Computed values

Compound, Space group, Theory, Computed widest gap near the Fermi level [eV], Computed gap between filled and empty levels [eV]
CaO6SrTi2, "Pmc21, No. 26", GW (G₀W₀@PBEsol), 4.156, 4.156